{"formula": "U2S3OCl4", "sg": "R3m", "xc": "r²SCAN+D3(BJ)", "remark": "doubtful", "mean electron effective mass [m_e]": 5.24}
{"formula": "BiBO3", "sg": "P2_1/c", "case": "Sb dopant on a Bi site, 1 in 8", "xc": "MACE-MPA-0 (machine-learned potential)", "substitution energy [eV]": 0.2}
{"formula": "Ge2Bi2Se5", "sg": "P-3m1", "xc": "MS0", "calculated smallest direct gap [eV]": 0.543}
{"formula": "cubic Mg2Ge", "case": "vanadium dopant on a Mg site, 1 in 32", "xc": "r²SCAN+rVV10", "remark": "doubtful: the run may have ended in a false, metastable or unconverged electronic or spin state", "calculated gap between filled and empty levels [eV]": 0.000}
{"formula": "Ni4Co", "sg": "I4/m", "case": "(1 1 0) surface plane, 7.8 Å film", "xc": "PBEsol", "surface energy [J/m2]": 2.9}
{"formula": "InTe", "sg": "I4/mcm", "case": "(1 0 1) surface plane, 5.4 Å film", "xc": "PBEsol", "ionization energy [eV]": 4.7}
{"formula": "InCdLiSe3", "sg": "P1", "xc": "HSE06", "shear modulus (Hill average) [GPa]": 15.42, "Young's modulus (Hill average) [GPa]": 40.61, "Poisson's ratio (Hill average)": 0.317, "longitudinal speed of sound in a polycrystal [km/s]": 3.462, "transverse speed of sound in a polycrystal [km/s]": 1.792, "elastic Debye temperature [K]": 198.7}
{"formula": "MoV", "sg": "Pm-3m", "xc": "PET-MAD-S 1.6 (machine-learned potential)", "remark": "without LO-TO splitting", "highest zone-center phonon frequency [cm-1]": 263}
{"formula": "UO2Br", "sg": "Cmcm", "case": "2D sheet, 1 layer", "xc": "r²SCAN+D3(BJ)", "largest spin moment on one atom [μB]": 0.860}
{"formula": "ordered InP0.875Sb0.125", "sg": "R3m", "xc": "r²SCAN", "lattice constant a [Å]": 4.231, "lattice constant c [Å]": 83.14}
{"formula": "GaCoRuZr", "sg": "F-43m", "case": "(1 1 0) surface plane, 8.6 Å film", "xc": "LDA", "work function [eV]": 4.4}
{"formula": "AlWNbTi", "sg": "P4mm", "case": "(1 1 0) surface plane, 4.6 Å film", "xc": "PBEsol", "surface energy [J/m2]": 2.4}
{"formula": "Hf2Ba3O7", "sg": "I4/mmm", "case": "Lu dopant on a Hf site, 1 in 4", "xc": "MS-PBEl", "remark": "doubtful", "net spin moment of the cell [μB]": 0.999}
{"formula": "Ga3In2P4As", "sg": "Imm2", "case": "(1 0 0) surface plane, 6.0 Å film", "xc": "r²SCAN", "ionization energy [eV]": 5.3}
{"formula": "As2SSe2", "sg": "R-3m", "case": "2D sheet, 1 layer", "xc": "HSE06+D3", "mean distance to the nearest neighbour [Å]": 2.602, "height between the outermost atoms [Å]": 6.193, "lattice constant a [Å]": 3.685}
{"formula": "Ru2LaBa3O9", "sg": "P6_3/mmc", "case": "N dopant on an O site (6-fold site), 1 in 18", "xc": "PBEsol", "density of states within about 0.4 eV of the Fermi level [states/eV per atom]": 0.372, "spin polarisation near the Fermi level [%]": -39.32, "net spin moment of the cell [μB]": 4.997, "largest spin moment on one atom [μB]": 0.868}
{"formula": "CuMgP", "sg": "P4/nmm", "case": "(0 0 1) surface plane, 12.2 Å film", "xc": "r²SCAN", "ionization energy [eV]": 3.0}
{"formula": "Pt4ScCa2Si3", "sg": "C222", "case": "neutral missing Si atom (5-fold site), 30-atom cell", "xc": "r²SCAN", "density of states within about 0.4 eV of the Fermi level [states/eV per atom]": 0.501}
{"formula": "NdSF", "sg": "P4/nmm", "xc": "PBEsol+U", "net magnetic moment [μB/atom]": 1.0}
{"formula": "BiSnPt2", "case": "film with its surfaces parallel to the (001) planes, about 15 Å thick ({10-10} on the underlying hexagonal axes), with Sb for the outermost Bi", "xc": "N12", "remark": "doubtful", "density of states within about 0.2 eV of the Fermi level [states/eV per atom]": 0.482}
{"formula": "ReCaBa2O6", "sg": "Fm-3m", "case": "La dopant on a Ba site, 1 in 8", "xc": "PBEsol", "substitution energy [eV]": -0.2}
{"formula": "AlIn2BSb4", "sg": "Pmm2", "case": "Ga dopant on a B site, 1 in 4", "xc": "HSE06", "calculated widest gap near the Fermi level [eV]": 0.508, "calculated gap between filled and empty levels [eV]": 0.508}
{"formula": "In2Ga2PSb3", "sg": "P3m1", "case": "(11-20) surface, 10.8 Å film", "xc": "r²SCAN+D3(BJ)-ATM", "surface energy [J/m2]": 0.5}
{"formula": "Ag3Ca3As2Sb", "sg": "P-62m", "xc": "PET-OMat-S (machine-learned potential)", "formation energy [eV/atom]": -0.8}